B19 WIr in Pmma, No. 51, (110)-oriented surface, 3.5 Å slab
functional: r²SCAN+SOC
work function: 4.58 eV

Ca4PdIn in C2/c, No. 15, (001)-oriented surface, 5.6 Å slab
functional: rev-vdW-DF2
work function: 2.53 eV

Sc3Ir2In3 in P-62m, (10-10) surface, 6.4 Å film
functional: HSE06 hybrid DFT
work function: 3.70 eV

V4Pd in Fmmm, (010) surface, 8.5 Å film
functional: SG4
work function: 4.74 eV

Ti4Nb4Ir in I4/mmm, (100) surface, 9.6 Å film
functional: HSEsol
work function: 3.47 eV

NbW4Mo in C2/m, (100) surface, 11.7 Å film
functional: r2SCAN meta-GGA
work function: 4.27 eV

CrPdP in P-62m, (10-10) surface, 16.4 Å film
functional: HSE06 hybrid DFT
work function: 4.39 eV

NiSn in P6/mmm, No. 191, (10-10)-oriented surface, 10.6 Å slab
functional: r²SCAN+rVV10
work function: 4.57 eV

Sc2CoIn in P4/mmm, No. 123, (110)-oriented surface, 4.5 Å slab
functional: r2SCAN meta-GGA
work function: 3.92 eV

Ta3WRu2, (101)-oriented film, around 9 Å thick, {310} surface in the parent cubic setting, substitutional Pt on the outermost Ru sites
functional: N12
work function: 4.32 eV

Ta5W4Pt in P4/mmm, (110) surface, 4.6 Å film
functional: r2SCAN meta-GGA
work function: 4.65 eV

Sc6ZnBi2 in P-62m, No. 189, (10-10)-oriented surface, 13.5 Å slab
functional: BEEF-vdW
work function: 3.56 eV

La3Al4Ge2 in C2/m, (010) surface, 4.3 Å film
functional: r2SCAN meta-GGA
work function: 3.05 eV

LaIrAl3 in I4mm, No. 107, (100)-oriented surface, 8.6 Å slab
functional: r2SCAN meta-GGA
work function: 3.85 eV

Ca4Mg in P-421c, (001) surface, 7.7 Å film
functional: r2SCAN meta-GGA
remark: doubtful: the k-mesh, or the interpolation on it, may be too coarse
work function: 2.71 eV

TiPdSi in Pnma, No. 62, (110)-oriented surface, 8.0 Å slab
functional: r²SCAN+D3(BJ)
work function: 4.06 eV

HfTeSe4, Y_Hf center in a sheet, with 16.7% yttrium
functional: TASK
remark: doubtful
work function: 6.07 eV

CaLa2Te3 in P-3m1, No. 164, (10-10)-oriented surface, 3.9 Å slab
functional: r²SCAN+SOC
work function: 3.72 eV

Rb2PtAs2 in Cmcm, No. 63, (100)-oriented surface, 9.9 Å slab
functional: DFT (PBEsol)
remark: doubtful
work function: 2.69 eV

TlNiO3 in Pnma, (001) surface, 7.8 Å film
functional: r2SCAN meta-GGA
work function: 6.13 eV

MoRuGe in P-6m2, No. 187, (11-20)-oriented surface, 10.5 Å slab
functional: r²SCAN+D3(BJ)+SOC
work function: 4.64 eV

ZrTiSi4 in Pmma, No. 51, (110)-oriented surface, 7.6 Å slab
functional: DFT (PBEsol)
work function: 4.17 eV

Hf4AuGaN2 in P-6m2, (11-20) surface, 4.8 Å film
functional: r2SCAN meta-GGA
work function: 3.60 eV

NbMo4SSe9, neutral Nb-on-Mo antisite (next to 6 Se) in a sheet, 30-atom cell
functional: r2SCAN meta-GGA
remark: doubtful
work function: 5.64 eV